Calculated properties

Q: What does PET-OMat-S (machine-learned potential) give for a neutral Pd vacancy in Ti2Pd2Ni2InAl in P-4m2 (32-atom cell, from the pure elements)?
A: The formation energy E$_{f}$ is 1.45 eV.

Q: What does HSE06 give for a neutral Ag vacancy in CaPd2Ag4 in I4/mmm (28-atom cell, from the pure elements) (remark: doubtful: it includes the strain energy of another functional's geometry)?
A: The formation energy E$_{f}$ is 0.40 eV.

Q: What does WC give for a neutral Zn-site vacancy (site 1 of 5) in trigonal Zn$_{5}$CdS$_{5}$Te in P3m1, #156 (36-atom supercell, referenced to the pure elements) (remark: doubtful: it includes the strain energy of another functional's geometry)?
A: The formation energy E$_{f}$ is 3.63 eV.

Q: What does r²SCAN give for a neutral interstitial Xe atom in tetragonal Ga$_{4}$Cu$_{3}$IrSr$_{2}$ in P$\bar{4}$m2, #115 (30-atom supercell, referenced to the pure elements)?
A: The formation energy E$_{f}$ is 5.68 eV.

Q: What does PET-OMAD-S (machine-learned potential) give for neutral antisite Au on the Zr sublattice in trigonal Zn$_{3}$AuNiPtZr$_{3}$ in P3, #143 (27-atom supercell, referenced to the pure elements)?
A: The formation energy E$_{f}$ is 1.73 eV.

Task: estimate the PBEsol result for a neutral C interstitial in Zr4AlC3 in P63/mmc (48-atom cell, from the pure elements).
Answer: formation energy E$_{f}$ 0.54 eV

Task: estimate the PBEsol result for a neutral Lu vacancy in Lu4Ru7Ge6 in Im-3m (34-atom cell, from the pure elements).
Answer: formation energy E$_{f}$ 4.50 eV

Q: What does LDA give for a neutral Sb-site vacancy in monoclinic In$_{5}$P$_{3}$Sb$_{2}$ in C2, #5 (30-atom supercell, referenced to the pure elements) (remark: doubtful: it includes the strain energy of another functional's geometry)?
A: The formation energy E$_{f}$ is 2.78 eV.

Q: What does SevenNet-0 (machine-learned potential) give for neutral antisite Ta on the Zn sublattice in tetragonal Zn$_{2}$Pd$_{9}$Ta in P4/mmm, #123 (48-atom supercell, referenced to the pure elements)?
A: The formation energy E$_{f}$ is -0.65 eV.

Q: What does PET-OMat-S (machine-learned potential) give for a neutral interstitial He atom in orthorhombic GaLaCaSi in Amm2, #38 (28-atom supercell, referenced to the pure elements)?
A: The formation energy E$_{f}$ is 0.08 eV.

Q: What does SCAN give for a neutral Si-on-Rh antisite (next to 6 Rh, 2 Si and 4 Ti) in Ti2Rh5Si in Pbam (32-atom cell, from the pure elements) (remark: doubtful: it includes the strain energy of another functional's geometry)?
A: The formation energy E$_{f}$ is 1.00 eV.

Q: What does rVV10 give for a neutral S vacancy (site 3 of 8) in SnZrNb2S8 in P3m1 (48-atom cell, from the pure elements)?
A: The formation energy E$_{f}$ is 3.69 eV.

Task: estimate the r²SCAN result for a neutral S-site vacancy (6-fold site) in rhombohedral AgY$_{3}$Ca$_{3}$S$_{8}$ in R$\bar{3}$m, #166 (30-atom supercell, referenced to the pure elements).
Answer: formation energy E$_{f}$ 5.30 eV

Task: estimate the PBEsol result for neutral antisite Ni on the Mn sublattice (next to 4 Co and 4 Ni) in tetragonal NiCo$_{3}$Mn$_{4}$ in P4/mmm, #123 (32-atom supercell, referenced to the pure elements).
Answer: formation energy E$_{f}$ 0.21 eV

Q: What does LDA give for a neutral interstitial O atom in trigonal SnTi$_{2}$HfS$_{8}$ in P3m1, #156 (36-atom supercell, referenced to the pure elements) (remark: doubtful: it includes the strain energy of another functional's geometry)?
A: The formation energy E$_{f}$ is -1.83 eV.

Task: estimate the r²SCAN result for a neutral Ir-site vacancy in orthorhombic IrNb$_{8}$ in Fmmm, #69 (supercell of 36 atoms, under niobium-rich conditions).
Answer: formation energy E$_{f}$ 3.22 eV

Q: What does r2SCAN+rVV10 give for a neutral Se-site vacancy (next to 2 Cd and 2 Hg) in orthorhombic HgCd$_{3}$Se$_{2}$Te$_{2}$ in Amm2, #38 (32-atom supercell, referenced to the pure elements)?
A: The formation energy E$_{f}$ is 1.92 eV.

Q: What does mBEEF give for neutral antisite Ge on the Nb sublattice in rhombohedral Mn$_{3}$Nb$_{2}$Ge in R$\bar{3}$m, #166 (24-atom supercell, referenced to the pure elements) (remark: doubtful: it includes the strain energy of another functional's geometry)?
A: The formation energy E$_{f}$ is 0.59 eV.

Task: estimate the r2SCAN+D3(BJ)-ATM result for a neutral interstitial O atom in tetragonal AuSrP in I$\bar{4}$m2, #119 (30-atom supercell, referenced to the pure elements) (remark: doubtful: it includes the strain energy of another functional's geometry).
Answer: formation energy E$_{f}$ -2.90 eV

Task: estimate the r2SCAN+rVV10 result for neutral antisite As on the P sublattice in tetragonal Al$_{3}$InP$_{2}$As$_{2}$ in P$\bar{4}$m2, #115 (32-atom supercell, referenced to the pure elements).
Answer: formation energy E$_{f}$ 0.20 eV

Q: What does r²SCAN give for a neutral O vacancy (site 8 of 8) in LiLa3Ti4O12 in Cm (40-atom cell, from the pure elements)?
A: The formation energy E$_{f}$ is 6.66 eV.

Q: What does r²SCAN give for a neutral Co vacancy (16-fold site) in HfCo5 in F-43m (24-atom cell, Co-rich)?
A: The formation energy E$_{f}$ is 1.91 eV.

Task: estimate the r2SCAN-L result for neutral antisite Rh on the Ca sublattice in rhombohedral Zn$_{3}$RhCa$_{2}$ in R$\bar{3}$m, #166 (24-atom supercell, referenced to the pure elements).
Answer: formation energy E$_{f}$ 0.18 eV

Q: What does HSE06 give for neutral antisite Pd on the Ca sublattice in tetragonal Ni$_{3}$PdCa$_{2}$As$_{4}$ in P$\bar{4}$m2, #115 (30-atom supercell, referenced to the pure elements) (remark: doubtful: it includes the strain energy of another functional's geometry)?
A: The formation energy E$_{f}$ is 3.28 eV.